Computed values

Q: What does PET-OMat-S+D3(BJ) (machine-learned potential) give for BaZnAsI in R-3m, No. 166?
A: The GH is 12.51 GPa, the E_Hill is 31.90 GPa, the elastic stiffness c11 is 46.70 GPa, the elastic stiffness c12 is 13.93 GPa, the elastic stiffness c13 is 13.46 GPa and the elastic stiffness c33 is 38.09 GPa.

Task: estimate the PET-OMat-S (machine-learned potential) result for BaSr3Li4Sb4 in C2/m.
Answer: GH 24.17 GPa, E_Hill 57.70 GPa, Poisson's ratio (Hill) 0.194, speed of sound (longitudinal, polycrystalline) 3.840 km/s, vt (polycrystal) 2.367 km/s and elastic Debye temperature θD 252.1 K

Task: estimate the MACE-MPA-0 (machine-learned potential) result for Cs3RbAu2As2 in Pm, No. 6 (remark: doubtful: it relaxed to a cell whose proportions differ from the given one's by over 8%).
Answer: GH 4.49 GPa, E_Hill 12.24 GPa, Poisson's ratio (Hill) 0.364, speed of sound (longitudinal, polycrystalline) 1.934 km/s, vt (polycrystal) 0.895 km/s and elastic Debye temperature θD 89.22 K

Task: estimate the GGA-PBEsol result for AgZnInS3 in Cm.
Answer: GH 20.94 GPa, E_Hill 56.94 GPa, Poisson's ratio (Hill) 0.359, speed of sound (longitudinal, polycrystalline) 4.461 km/s and vt (polycrystal) 2.091 km/s